* BaSrPd2 (space group Amm2): DFT (r2SCAN) density of states at the Fermi energy 0.14 per eV per atom
* Rh₄CaNaGe₄ (space group P4/mmm): DFT (r2SCAN) density of states at the Fermi energy 0.31 per eV per atom